| compound | case | method | remark | quadrupole coupling C_Q of ¹¹⁵In [MHz] |
|---|---|---|---|---|
| amorphous In-Ga-Zn-O (In:Ga:Zn = 2:3:1) | In atom (bonded to 4 O; to 5 O without the defect; 2.36 Å from the defect) at an O vacancy (charge 0; the missing O was bonded to 2 In, 1 Ga and 1 Zn; nearest metals Zn at 1.6 Å, Ga at 1.7 Å, In at 2.4 Å, In at 2.6 Å and In at 3.5 Å) | LAK on r²SCAN geometries | such values missed their lab check, which had only other elements; a learned potential made the glass | -297 |